Calculations on AlCu₂LaS₄ in I222, No. 23 with r²SCAN yield an electron effective mass me* along the a direction of 0.64 m0, a me* along b of 0.94 m0 and an electron effective mass along the c axis of 2.0 m0.